Computed values

We ran PBEsol on a neutral Hf-on-vanadium antisite defect in a sheet of hafnium titanium vanadium selenide (HfTiV2Se8) (36-atom cell) (remark: doubtful) and found that its height between the outermost atoms is 3.296 Å, its mean outward shift of the defect site's first shell of neighbours is 0.122 Å and its largest shift of a host atom is 0.138 Å. When a neutral Hf-on-Sn antisite defect in a sheet of hafnium tin selenide (Hf2SnSe6) (36-atom cell) is calculated with HSE06, the height between the outermost atoms is 3.127 Å, the mean outward shift of the defect site's first shell of neighbours is -0.026 Å and the largest shift of a host atom is 0.027 Å. We ran HSE06+D3 on a 2D sheet of LiH2N (space group C2/c) (3 layers) (remark: doubtful: two programs disagree under rVV10) and found that its height between the outermost atoms is 13.69 Å. When O substituting for F (site 2 of 6) in a sheet of zinc bismuth fluoride (ZnBi2F12) (2.78% O) is calculated with HSE06, the height between the outermost atoms is 7.616 Å, the mean distance from the doped site to its 2 nearest neighbours is 2.103 Å and the change in area per atom is -0.034 %. When a neutral vacancy on the Se sublattice (site 3 of 5) in a sheet of ordered Hf0.6Zr0.4Se2 (30-atom cell) is calculated with PBEsol, the height between the outermost atoms is 3.571 Å, the mean outward shift of the defect site's first shell of neighbours is 0.377 Å and the largest shift of a host atom is 0.404 Å. When a neutral vacancy on the Se sublattice in a sheet of BiSeBr (36-atom cell) is calculated with HSE06, the height between the outermost atoms is 3.418 Å, the mean outward shift of the defect site's first shell of neighbours is -0.155 Å and the largest shift of a host atom is 0.173 Å. When Pb substituting for Sb in a sheet of CoSb2O3Br2 (12.5% Pb) is calculated with r2SCAN (remark: not the ground state), the height between the outermost atoms is 6.066 Å, the mean distance from the doped site to its 3 nearest neighbours is 2.366 Å and the change in area per atom is 0.328 %. We ran HSE06+D3 on a 2D sheet of HfSeH2 (space group R-3m) (3 layers) and found that its height between the outermost atoms is 26.01 Å and its mean spacing of the layers is 9.759 Å. We ran r2SCAN on I substituting for Se (site 3 of 3) in a sheet of PtVSe3Te (16.7% I) and found that its height between the outermost atoms is 3.364 Å, its mean distance from the doped site to its 3 nearest neighbours is 2.915 Å and its change in area per atom is 2.385 %. We ran r2SCAN on a neutral Se vacancy (site 2 of 2) in a sheet of Zr3Se4Te2 (27-atom cell) and found that its height between the outermost atoms is 3.880 Å, its mean outward shift of the defect site's first shell of neighbours is 0.352 Å and its largest shift of a host atom is 0.365 Å. We ran PBEsol on a neutral Mn-on-Cl antisite defect in a sheet of calcium manganese chloride (CaMnCl6) (32-atom cell) (remark: doubtful: a label or description may not fit the structure that was computed) and found that its height between the outermost atoms is 4.119 Å, its mean outward shift of the defect site's first shell of neighbours is 0.193 Å and its largest shift of a host atom is 3.114 Å. When a neutral vacancy on the S sublattice in a sheet of TaSSe (36-atom cell) is calculated with r2SCAN, the height between the outermost atoms is 3.319 Å, the mean outward shift of the defect site's first shell of neighbours is 0.327 Å and the largest shift of a host atom is 1.120 Å.